formula & system & method & remark & ¹⁷O quadrupolar coupling constant C_Q [MHz] & electric-field-gradient (EFG) asymmetry η \\
\hline
a-InGaZnO$_4$ (low density, 5.24 g/cc) & O atom (bonded to 2 Ga and 1 Zn at 1.88 to 1.98 Å), pristine, quenched model 2 & r²SCAN & such values missed their lab check; a learned potential made the glass & 5.29 & 0.40 \\